Q: What does r²SCAN give for La4WAs2Te in P2/m?
A: The electronic density of states near the Fermi level (within about 0.2 eV) is 0.969 states/eV per atom, the Hill-averaged shear modulus GH is 30.22 GPa, the Hill-averaged Young's modulus is 78.05 GPa, the Poisson's ratio νH in the Hill approximation is 0.291, the vL (polycrystal) is 3.853 km/s and the polycrystalline transverse sound velocity is 2.091 km/s.

Task: estimate the vdW-DF-cx result for AuRhZr in No. 107.
Answer: electronic density of states near the Fermi level (within about 0.2 eV) 0.642 states/eV per atom and average band velocity magnitude at EF 2.961 10⁵ m/s

Q: What does r²SCAN give for Ti in Pm-3n?
A: The electronic density of states near the Fermi level (within about 0.2 eV) is 1.442 states/eV per atom, the spin polarisation in the vicinity of the Fermi level is -31.74 %, the Hill-averaged shear modulus GH is 10.84 GPa, the Hill-averaged Young's modulus is 31.37 GPa, the elastic constant C11 is 131.5 GPa and the elastic constant C12 is 83.71 GPa.
Experiment gives Ti (P63/mmc) a Young's modulus of 110 GPa (annealed). Experiment gives Ti (phase not stated) a shear modulus of 44 GPa (298 K, from measured Young's modulus and Poisson's ratio, impulse excitation).

Task: estimate the PBEsol+SOC result for TiMo2Cu in P4mm.
Answer: electronic density of states near the Fermi level (within about 0.2 eV) 0.924 states/eV per atom and average band velocity magnitude at EF 2.458 10⁵ m/s

Q: What does HSE06 give for Mn4Ni5 in I4/mmm (+3% biaxial strain in the (001) plane) (remark: not the ground state)?
A: The electronic density of states near the Fermi level (within about 0.2 eV) is 0.413 states/eV per atom, the spin polarisation in the vicinity of the Fermi level is -47.94 % and the max. atomic spin moment ms is 3.899 Bohr magnetons.

Task: estimate the r²SCAN result for La2GaAl2Sb in P-6m2.
Answer: electronic density of states near the Fermi level (within about 0.2 eV) 0.227 states/eV per atom

Task: estimate the PBEsol+SOC result for AgGaY in No. 12.
Answer: electronic density of states near the Fermi level (within about 0.2 eV) 0.510 states/eV per atom

Q: What does WC give for CoNiSi2 in No. 4 (+5.4% shear strain between [010] and [001])?
A: The electronic density of states near the Fermi level (within about 0.2 eV) is 0.406 states/eV per atom.

Task: estimate the r²SCAN result for tetrataenite (FeNi).
Answer: electronic density of states near the Fermi level (within about 0.2 eV) 0.609 states/eV per atom, average band velocity magnitude at EF 5.284 10⁵ m/s, spin polarisation in the vicinity of the Fermi level -56.02 % and max. atomic spin moment ms 2.930 Bohr magnetons
Experiment gives Fe0.5Ni0.5 (alloy, Fm-3m) an ordered moment of 2.6 μB (for Fe, neutron diffraction and magnetometry).

Q: What does HSE06 give for infinite-layer CaCuO2?
A: The electronic density of states near the Fermi level (within about 0.2 eV) is 0.139 states/eV per atom.

Task: estimate the MS2 result for HfRu3N4 in C2/m.
Answer: electronic density of states near the Fermi level (within about 0.2 eV) 0.525 states/eV per atom

Task: estimate the rVV10 result for CuFS in No. 12.
Answer: electronic density of states near the Fermi level (within about 0.2 eV) 0.496 states/eV per atom

Task: estimate the WC result for GeHf2 in No. 140.
Answer: electronic density of states near the Fermi level (within about 0.2 eV) 0.409 states/eV per atom

Task: estimate the GGA-PBEsol result for Zr3AlC in Pm-3m (-1% biaxial strain in the (001) plane).
Answer: electronic density of states near the Fermi level (within about 0.2 eV) 0.437 states/eV per atom, E_strained − E_unstrained 4.255 meV/atom and mean biaxial stress (tension positive) -3.512 GPa

Task: estimate the rVV10 result for Ag3GaSr4 in No. 25 (on the lattice of Sr4Zn3Ga).
Answer: electronic density of states near the Fermi level (within about 0.2 eV) 0.741 states/eV per atom

Task: estimate the LDA result for AuPd5Sb in No. 123.
Answer: electronic density of states near the Fermi level (within about 0.2 eV) 0.522 states/eV per atom

Q: What does BLYP give for Co2Ga2Ge in No. 164 (-2% biaxial strain in the (0001) plane)?
A: The electronic density of states near the Fermi level (within about 0.2 eV) is 0.591 states/eV per atom.

Q: What does OFR2 give for Ag4Pt5 in No. 139?
A: The electronic density of states near the Fermi level (within about 0.2 eV) is 0.609 states/eV per atom.

Q: What does LDA give for Ca2Co3P in R-3m?
A: The electronic density of states near the Fermi level (within about 0.2 eV) is 1.093 states/eV per atom, the spin polarisation in the vicinity of the Fermi level is -32.12 % and the max. atomic spin moment ms is 0.270 Bohr magnetons.

Q: What does r²SCAN give for Ag8Pb in I4/mmm (remark: doubtful: the k-mesh, or the interpolation on it, may be too coarse)?
A: The electronic density of states near the Fermi level (within about 0.2 eV) is 0.217 states/eV per atom.

Task: estimate the r²SCAN result for ThSi2-type Si2Y in No. 141 (+1.2% biaxial strain in the (001) plane).
Answer: electronic density of states near the Fermi level (within about 0.2 eV) 0.433 states/eV per atom, E_strained − E_unstrained 1.450 meV/atom and mean biaxial stress (tension positive) 0.740 GPa

Q: What does r²SCAN give for Ga2InP4Ti in No. 111?
A: The electronic density of states near the Fermi level (within about 0.2 eV) is 0.178 states/eV per atom, the spin polarisation in the vicinity of the Fermi level is 98.24 % and the max. atomic spin moment ms is 0.794 Bohr magnetons.

Q: What does r²SCAN give for C2CoIrNi4Zn2 in No. 139?
A: The electronic density of states near the Fermi level (within about 0.2 eV) is 0.591 states/eV per atom, the Hill-averaged shear modulus GH is 88.45 GPa, the Hill-averaged Young's modulus is 235.1 GPa, the elastic constant C11 is 314.4 GPa, the elastic constant C12 is 200.6 GPa and the elastic constant C13 is 137.3 GPa.

Task: estimate the r²SCAN+rVV10 result for a sheet of Nb2S3Te (-1.6% uniaxial strain along a shortest lattice vector).
Answer: electronic density of states near the Fermi level (within about 0.2 eV) 0.775 states/eV per atom